Calculated properties

Formula & Space group & Method & Remark & Energy of mixing from CsBiSe2 and CsBiS2 in the R3m structure [meV/atom] \\
\hline
CsBiSeS & Cm & PBEsol+D3 & doubtful: it includes the strain energy of another functional's geometry & 5.800 \\
Cs3Bi3Se5S & #8 & r2SCAN+D4 & doubtful: it includes the strain energy of another functional's geometry & 1.645 \\